Calculated properties

SiC (R3m), nanosheet, 2-layer slab by rVV10 -> m$_{h}$* (harmonic average over directions) 1.115 mₑ
Ca$_{5}$MgTe$_{6}$ (C2/m) by r²SCAN -> m$_{h}$* (harmonic average over directions) 0.351 mₑ
Mg$_{2}$Ga$_{2}$S$_{5}$ (P$\bar{3}$m1) by r2SCAN+rVV10 -> m$_{h}$* (harmonic average over directions) 0.828 mₑ
InAlS$_{2}$ (Ima2) by mBEEF -> m$_{h}$* (harmonic average over directions) 0.648 mₑ
Cs$_{2}$In$_{2}$As$_{2}$O (C2/m) by SCAN (remark: doubtful) -> m$_{h}$* (harmonic average over directions) 0.662 mₑ
In$_{2}$SSe$_{2}$ (C2/m), nanosheet, 1 layer thick by r2SCAN+rVV10 -> m$_{h}$* (harmonic average over directions) 0.363 mₑ
SnC$_{6}$Si (I$\bar{4}$) by TASK -> m$_{h}$* (harmonic average over directions) 0.372 mₑ, median energy of optical excitations 7.721 eV
SiSTe (P2$_{1}$/c) by MS0 -> m$_{h}$* (harmonic average over directions) 1.500 mₑ, median energy of optical excitations 5.915 eV
TiRe$_{2}$S$_{3}$Se$_{3}$ (Cm) by r2SCAN+D3(BJ) (remark: doubtful: the gap is so narrow that the bands may be inverted) -> m$_{h}$* (harmonic average over directions) 1.565 mₑ
B$_{8}$P$_{6}$SbAs (Amm2) by PBEsol+D3(BJ) -> m$_{h}$* (harmonic average over directions) 0.278 mₑ
La$_{3}$Al$_{3}$Ga$_{2}$SnO$_{14}$ (P321) by EV93 -> m$_{h}$* (harmonic average over directions) 3.379 mₑ
YSiO (R$\bar{3}$m) by GGA-PBEsol -> m$_{h}$* (harmonic average over directions) 0.714 mₑ, modulus of rigidity (Hill average) 69.20 GPa, isotropic Young's modulus in the Voigt–Reuss–Hill (VRH) scheme 172.5 GPa, elastic stiffness coefficient c$_{11}$ 211.9 GPa, elastic stiffness coefficient c$_{12}$ 86.49 GPa
ScBi$_{2}$S$_{4}$Cl (C2/m) by r²SCAN -> m$_{h}$* (harmonic average over directions) 0.658 mₑ
NiS$_{2}$ (P2$_{1}$/c), nanosheet, 1 layer thick by rVV10 (remark: doubtful) -> m$_{h}$* (harmonic average over directions) 2.342 mₑ
Sn$_{2}$GeS$_{2}$Se$_{4}$ (C2/m) by r2SCAN+D3(BJ)-ATM -> m$_{h}$* (harmonic average over directions) 0.533 mₑ
Cu$_{2}$CrS$_{4}$ (I$\bar{4}$2m) by r2SCAN-L -> m$_{h}$* (harmonic average over directions) 0.787 mₑ
Cs$_{2}$CaI$_{2}$Cl$_{2}$ (I4/mmm) by r²SCAN -> m$_{h}$* (harmonic average over directions) 1.258 mₑ
LaBiPbSnO$_{6}$ (R3) by GGA-PBEsol (remark: doubtful: two programs disagree under PBEsol) -> m$_{h}$* (harmonic average over directions) 3.291 mₑ
Pb$_{4}$SnSe$_{5}$ (Immm) by GAM (remark: doubtful: the gap is so narrow that the bands may be inverted) -> m$_{h}$* (harmonic average over directions) 0.106 mₑ
Ag$_{2}$AlGaCl$_{2}$Br$_{6}$ (P1) by WC -> m$_{h}$* (harmonic average over directions) 2.314 mₑ
Mo$_{2}$SeTe$_{3}$ (Cm), nanosheet, 2-layer slab by v2-sregTM (remark: doubtful) -> m$_{h}$* (harmonic average over directions) 0.715 mₑ
In$_{6}$Ga$_{2}$As$_{4}$SbP$_{3}$ (Fmm2) by r²SCAN -> m$_{h}$* (harmonic average over directions) 0.087 mₑ, E$_{mix}$ (ref. In$_{3}$GaAs$_{2}$Sb$_{2}$ and In$_{3}$GaAs$_{2}$P$_{2}$, both Pmm2) 5.103 meV per atom
CaTi2O5 (P-1) by GGA-PBEsol (remark: doubtful) -> m$_{h}$* (harmonic average over directions) 4.460 mₑ
InGaSe$_{3}$ (C2/m), nanosheet, 1 layer thick by r2SCAN+D3(BJ) -> m$_{h}$* (harmonic average over directions) 2.750 mₑ